Simulation summary

crystal & symmetry & case & functional & energy relative to the unstrained cell [meV/atom] & mean in-plane stress, positive in tension [GPa] \\
\hline
monoclinic SiCO₄ & #4 & +2.4% (010) biaxial strain, out-of-plane dimension fixed & LDA & 6.889 & 4.419 \\
T1-phase sodium niobate & #63 & -4.5% isotropic strain within the (001) plane & PBEsol & 46.06 & -14.90 \\
tetragonal KIn₂CP & #99 & -2.25% (110) biaxial strain, out-of-plane dimension fixed & PBE & 7.323 & -2.019 \\
monoclinic Hf₂WTiO₈ & #12 & +1.6% (010) biaxial strain, out-of-plane dimension fixed & PBE & 7.671 & 6.810 \\